{"compound": "orthorhombic Lu3GeC", "space_group": "No. 63", "method": "DFT-r2SCAN", "magnetization M [Bohr magnetons per atom]": 0.00}
{"compound": "K3MoO5", "space_group": "I4/mcm", "system": "(011) surface, on: anion", "method": "r²SCAN+U", "H adsorption energy at an anion site [eV]": -2.83}